[r²SCAN] Mo at the fcc Ir Σ9 (221)[1-10] symmetric tilt GB, most stable site, one solute atom per 0.89 nm²: minimum Mo-Ir distance from the solute = 2.63 Å, Mo solute charge from Bader analysis = 1.25 e, Mo solute Voronoi volume = 14.0 Å3